First-principles data

compound & space group & case & functional & remark & surface energy per unit area [J m-2] \\
\hline
CaMg$_3$Zn$_{12}$Te$_{16}$ & No. 119 & (114) face & r2SCAN meta-GGA & - & 0.31 \\
Ti$_2$TcCo & No. 225 & (221) face & r2SCAN meta-GGA & - & 2.89 \\
AgCuAl$_2$O$_4$ & No. 187 & (21$\bar{3}$0) face & r2SCAN meta-GGA & - & 1.39 \\
TiPtAl & No. 194 & (10$\bar{1}$3) face & r2SCAN meta-GGA & - & 1.74 \\
Y$_{16}$Rh$_{15}$Cd & No. 225 & (311) face & r2SCAN meta-GGA & - & 1.47 \\
Ti2V2C3 & C2/m & (31-1) surface & r2SCAN+rVV10 & - & 2.41 \\
Ca$_3$Bi$_2$O$_7$ & No. 36 & (001) face & r2SCAN+rVV10 & - & 0.81 \\
LaPd6Cu6 & Immm & (130) surface & r2SCAN meta-GGA & - & 1.61 \\
rhombohedral LaAlO$_3$ & No. 167 & (12$\bar{3}$2) face & r2SCAN meta-GGA & - & 1.57 \\
HgIBr & No. 36 & (010) face & r2SCAN+rVV10 & - & 0.24 \\
Mn$_4$Ni$_{15}$Ga & No. 123 & (001) face & r2SCAN meta-GGA & - & 2.17 \\
CaGa$_2$S$_4$ & No. 14 & (110) face & r2SCAN meta-GGA & perhaps lowered by a distortion & 0.54 \\
Co$_4$RuGa & No. 12 & (310) face & r2SCAN meta-GGA & - & 1.97 \\
Zr$_8$N$_5$ & No. 12 & (31$\bar{1}$) face & r2SCAN meta-GGA & - & 2.23 \\
YSc$_3$P$_4$ & No. 65 & (201) face & r2SCAN+rVV10 & - & 0.97 \\
cubic SrTiO$_3$ & - & (100) face & r2SCAN+rVV10 & - & 1.59 \\
MgZnSn & No. 186 & (10$\bar{1}$1) face & r2SCAN meta-GGA & - & 0.71 \\
L1₁-ordered PtCu & - & (01$\bar{1}$2) face & r2SCAN meta-GGA & - & 1.71 \\
MgHf$_3$N$_4$ & No. 166 & (01$\bar{1}$8) face & r2SCAN meta-GGA & - & 1.53 \\
GaHf$_3$N$_2$ & No. 194 & (10$\bar{1}$2) face & r2SCAN meta-GGA & - & 1.95 \\
Nb2MnFe3 & P63/mmc & (20-21) surface & r2SCAN meta-GGA & - & 2.58 \\
FePd$_7$ & No. 139 & (116) face & r2SCAN meta-GGA & - & 1.72 \\
Fe$_2$Co$_5$Sn & No. 55 & (041) face & r2SCAN meta-GGA & - & 1.65 \\
Ba$_3$MgTa$_2$O$_9$ & No. 164 & (01$\bar{1}$2) face & r2SCAN meta-GGA & may be polar & 1.59 \\
Ta$_2$WSn & No. 131 & (210) face & r2SCAN meta-GGA & - & 2.42 \\
UCrC$_2$ & No. 62 & (103) face & r2SCAN meta-GGA & - & 1.99 \\
BaAg$_3$Te$_3$ & No. 176 & (21$\bar{3}$0) face & r2SCAN meta-GGA & - & 0.30 \\
SnNbO4 & Cm & (010) surface & r2SCAN meta-GGA & - & 0.63 \\
V$_9$Fe$_3$Ga$_4$ & No. 6 & (10$\bar{1}$) face & r2SCAN meta-GGA & - & 2.32 \\
Fe3Pd2 & I4/mmm & (103) surface & r2SCAN meta-GGA & - & 1.96 \\
SmZrPt$_6$ & No. 123 & (112) face & r2SCAN meta-GGA & - & 1.82 \\
Pd$_4$GeAs$_3$ & No. 6 & (101) face & r2SCAN meta-GGA & - & 0.74 \\